DFT results

At the r²SCAN+SOC level, the (11-20) facet of Li2BaCaP2 (#164) (d_slab = 11.0 Å) (remark: doubtful: it includes the strain energy of another functional's geometry) shows a surface energy of 0.78 J/m2.

According to PET-OMat-S (machine-learned potential), the Ta_Hf defect in ordered Hf0.5Zr0.5V2 (#216) (1-in-4 replacement) has a substitution energy of -0.26 eV.

At the rev-vdW-DF2 level, the (10-10) facet of LaPdHg (#189) (d_slab = 13.4 Å) (remark: doubtful: it includes the strain energy of another functional's geometry) shows a surface energy of 1.24 J/m2.

At the rVV10 level, a sheet of SnSbTe3 (P21/m) (2 layers) shows a work function of 5.09 eV.

At the PET-OMat-S (machine-learned potential) level, the (001) facet of clinopyroxene CaZnGe2O6 (d_slab = 7.9 Å) shows a surface energy of 0.69 J/m2.

According to HSE06 hybrid DFT, the (010) facet of ordered Mg0.5Zn0.5S (#62) (d_slab = 3.7 Å) (remark: doubtful: the cells may differ in a second way, such as a distortion that only some of them made, so their differences needn't come from the stated change) has an ionization energy of 7.17 eV.

According to r2SCAN meta-GGA, the (110) facet of anti-rutile dititanium nitride (d_slab = 6.9 Å) has a surface energy of 2.61 J/m2.

At the r2SCAN meta-GGA level, Ge substituting for P in Y2VPO8 (I-4m2) (1 in 4) shows a net spin moment of the cell of 1 μB and a largest spin moment on one atom of 0.151 μB.